First-principles data

## TlCdAsBr6 (P312), (11-20) surface, 10.4 Å film
DFT-LDA results
remark: doubtful: it includes the strain energy of another functional's geometry
specific surface energy: 0.29 J m-2

## monoclinic Hf1 S1 Se3 Sn1 (P2/m, no. 10)
r2SCAN+D3(BJ) results
lattice parameter a: 6.583 angstrom
length of lattice vector b: 3.730 angstrom
unit-cell edge length c: 12.35 angstrom

## monoclinic Fe4 Ni8 Y1 (C2/m, no. 12), neutral iron monovacancy (V_Fe), 26-atom host supercell, chemical potentials taken from the elemental phases
DFT (r2SCAN) results
formation energy E_f: 1.26 eV

## Ga6NSbP2As2 (Pm)
PET-OMAD-S (machine-learned potential) results
V/N: 20.4 Å³ per atom

## monoclinic Cd4 Hg2 S3 Te3 (Cm, no. 8)
hybrid DFT (HSE06) results
E_form: -0.47 eV atom⁻¹

## cubic In1 Ni4 Pd1 (F-43m, no. 216)
r2SCAN+SOC results
density of states within about 0.4 eV of the Fermi energy: 1.061 states/eV per atom

## Y2CuZnAs2O2 (P-4m2), neutral Zn vacancy, 32-atom cell
DFT (PBEsol) results
density of states within about 0.4 eV of the Fermi energy: 0.292 states/eV per atom

## tetragonal Al8 Co1 Cu1 Ru6 (P4/mmm, no. 123), gold substituting for cobalt (Au_Co), 1 of 4 replaced
hybrid DFT (HSE06) results
ΔE_sub: -0.68 eV